Computed values

Within r2SCAN meta-GGA, PtAg3Cu4 [Pmm2] (+1.5% biaxial strain in the (100) plane, other dimensions held) is found to have a computed band gap of 0.00 eV.